## WSe$_{2}$ (monolayer), recoil ejection of Se from the surface, kick 25° from the outward normal at a random open azimuth to the Se atom, which has 3 Se-W bonds to the surface and is outermost, 1.51 nm² cell at 0 K
RPBE on r2SCAN geometries results
remark: not checked against measurements
frozen-atom removal energy (to take neutral Se far away with every atom frozen): 5.01 eV

## Si(111), with one CH3 on each top Si atom, recoil ejection of H from the surface, kick along the outward normal to the H atom, which has 1 H-C bond to the surface and is outermost, 1.15 nm² cell at 0 K
HSE06 on r2SCAN geometries results
remark: the same calculation in r2SCAN missed its lab check on differences between elements' cohesive energies
frozen-atom removal energy (to take neutral H far away with every atom frozen): 4.71 eV

## rearranged NH$_{2}$/NH-functionalized a-Si$_{3}$N$_{4}$ surface, recoil ejection of Si(NH2) from the surface, kick along the outward normal to the group Si(NH2) as a whole, which has 3 Si-N bonds to the surface and whose Si lies 2.25 Å below the highest atom, 1.16 nm² cell at 0 K
r2SCAN+rVV10 on r2SCAN geometries results
remark: not checked against measurements; a learned potential made the glass
frozen-atom removal energy (to take neutral Si(NH2) far away with every atom frozen): 12.45 eV

## bare Al(110), recoil ejection of Al from the surface, kick along the outward normal to the Al atom, which has 7 Al-Al bonds to the surface and is outermost, 0.90 nm² cell at 0 K
RPBE on r2SCAN geometries results
remark: the same calculation in r2SCAN missed its lab check on differences between elements' cohesive energies
frozen-atom removal energy (to take neutral Al far away with every atom frozen): 3.32 eV

## amorphous HfO2 with 6.7 OH per nm², then modified (OH replaced by F: 0.8 per nm²), recoil ejection of F from the surface, kick along the outward normal to the F atom, which has 1 F-Hf bond to the surface and is outermost, 1.19 nm² cell at 0 K
r2SCAN meta-GGA results
remark: not checked against measurements; a learned potential made the glass
frozen-atom removal energy (to take neutral F far away with every atom frozen): 7.41 eV

## Si0.5Ge0.5(100)-(2×1), with one H on each dimer atom, then modified (added HF: 0.8 per nm²), recoil ejection of SiHF from the surface, kick along the outward normal to the group SiHF as a whole, which has 2 Si-Si bonds to the surface and whose Si lies 1.47 Å below the highest atom, 1.22 nm² cell at 0 K
HSE06 on r2SCAN geometries results
remark: not checked against measurements
frozen-atom removal energy (to take neutral SiHF far away with every atom frozen): 4.47 eV

## α-cristobalite SiO2(101) with 4.9 single silanols per nm², recoil ejection of H from the surface, kick along the outward normal to the H atom, which has 1 H-O bond to the surface and is outermost, 1.63 nm² cell at 0 K
r2SCAN meta-GGA results
remark: not checked against measurements
frozen-atom removal energy (to take neutral H far away with every atom frozen): 5.57 eV

## Ge(100)-(2×1), with one SH and one H on each dimer, and every SH on the same side of the row, recoil ejection of Ge(SH) from the surface, kick along the outward normal to the group Ge(SH) as a whole, which has 3 Ge-Ge bonds to the surface and whose Ge lies 2.38 Å below the highest atom, 1.28 nm² cell at 0 K
r2SCAN+rVV10 on r2SCAN geometries results
remark: the same calculation in r2SCAN missed its lab check on differences between elements' cohesive energies
frozen-atom removal energy (to take neutral Ge(SH) far away with every atom frozen): 5.28 eV

## clean TiN(100) surface after addition of 11.2 Cl/nm², recoil ejection of Cl from the surface, kick along the outward normal to the Cl atom, which has 1 Cl-Ti bond to the surface and is outermost, 0.71 nm² cell at 0 K
PBEsol on r2SCAN geometries results
remark: not checked against measurements
frozen-atom removal energy (to take neutral Cl far away with every atom frozen): 3.65 eV

## initially bare Cu(111), then modified (added Br: 1.5 per nm²), recoil ejection of CuBr from the surface, kick along the outward normal to the group CuBr as a whole with ligands that it shared with its neighbours, which has 9 Cu-Cu and 2 Br-Cu bonds to the surface and whose Cu lies 2.02 Å below the highest atom, 0.66 nm² cell at 0 K
r2SCAN meta-GGA results
remark: this method missed its lab check on differences between elements' cohesive energies
frozen-atom removal energy (to take neutral CuBr far away with every atom frozen): 4.89 eV

## surface obtained by adding 28.3 H atoms per nm² to bare W(110), recoil ejection of H from the surface, kick along the outward normal to the H atom, which has 1 H-W bond to the surface and is outermost, 0.85 nm² cell at 0 K
r2SCAN meta-GGA results
remark: this method missed its lab check on differences between elements' cohesive energies
frozen-atom removal energy (to take neutral H far away with every atom frozen): 2.47 eV